Simulation summary

Formula, Space group, Case, Theory, Result
tetragonal AgAuLaY3, I4/mmm, -, MACE-MPA-0 (machine-learned potential), shear modulus (Hill average) 24.95 GPa; Young's modulus (Hill average) 63.71 GPa; highest zone-centre vibration of the computed cell 122.7 cm⁻¹; energy of mixing from LaY3Ag2 and LaY3Au2 in the P4/mmm structure 0.103 meV/atom; Poisson's ratio (Hill average) 0.277; longitudinal speed of sound in a polycrystal 3.363 km/s
orthorhombic Cu2IrRh4, Imm2, -, LDA, density of states within about 0.4 eV of the Fermi level 1.219 states/eV per atom
orthorhombic CoSi3Zr, Cmmm, "(100) surface, 3.8 Å thick", r²SCAN, surface energy 1.82 J/m2
rhombohedral GeTe3Ti, R-3, -, rVV10, density of states within about 0.2 eV of the Fermi level 0.666 states/eV per atom; largest spin moment on one atom 0.210 μB
hexagonal HfMn6Sn6, P6/mmm, "(10-11) surface, 4.1 Å thick", GGA-PBEsol, work function 4.51 eV
orthorhombic AgCu9, Pmmm, "(110) surface, 8.3 Å thick", GGA-PBEsol, surface energy 1.52 J/m2
M'-YTaO4, P2/c, "Pb substituting for Y, 1 in 4", PET-OMat-S (machine-learned potential), substitution energy 7.55 eV
trigonal C2HfTi3, P-3m1, -, GGA-PBEsol, density of states within about 0.4 eV of the Fermi level 0.829 states/eV per atom